## pristine (100) facet of TiN, one impact of a neutral 25 eV Kr atom, incident along the normal, aimed at a point 0.1 Å from the highest Ti atom, on a line that passes 0.10 Å from Ti 0.2 Å below the top and 0.10 Å from N 2.2 Å below the top, slab at 0 K
r2SCAN molecular dynamics results
remark: one trajectory, not a mean
Kr projectile depth at deepest penetration (from the topmost host atom, positive downward): -1.07 angstrom
projectile–N distance of closest approach: 2.45 angstrom
projectile–Ti distance of closest approach: 1.72 angstrom
highest single-atom titanium recoil energy in the target: 10.76 eV
highest single-atom nitrogen recoil energy in the target: 2.51 eV